Formula & Space group & Case & Functional & Remark & Q at fixed vacancy concentration [eV] \\
\hline
Al3Sc & Pm-3m & Ir migration by the vacancy mechanism, on Al's site, paired with a vacancy of Al & RPBE on r2SCAN geometries & the same calculation in r2SCAN missed its lab check & 1.77 \\
NiSi & Pnma & Sn migration by the vacancy mechanism, on Si's site, paired with a vacancy of Si, axes b < a < c & PBEsol on r2SCAN geometries & the same calculation in r2SCAN missed its lab check; an upper bound & 1.26 \\